First-principles data

Compound  Case  Method  Mean bond length ⟨r⟩ of the stretching bonds [angstrom]
α-cristobalite SiO2(101) with 4.9 single silanols per nm²  band of the O-H stretch of OH bonded to Si (one mode per cell) at the reacting site before the step B-O-H* + HfCl4 → B-O-HfCl3* + HCl (earlier: BCl3 binds at O-H and loses Cl as HCl, then H2O replaces the grafted group's Cl with OH, releasing HCl (twice)), 1.6 nm² cell  rev-vdW-DF2  0.976